Simulation summary

MgHg2Te3 in Cmc21 by DFT-PBEsol → hole effective mass m_h* harmonically averaged over directions 0.108 m_0, arithmetic mean of the Voigt and Reuss shear moduli 12.47 GPa, VRH Young's modulus 33.82 GPa, polycrystalline Poisson's ratio ν (Hill average) 0.356, isotropic aggregate V_P 2.920 km s⁻¹
Co2CaSi2N in I4/mmm, tetragonal, N-site O (O_N), 1 in every 5 substituted by DFT-r2SCAN → density of states N(E) averaged over approximately E_F ± 0.4 eV 0.452 states/eV per atom